Calculations on In2ZrBr6 in P21/c with r²SCAN+rVV10 yield a theoretical energy band gap of 2.03 eV.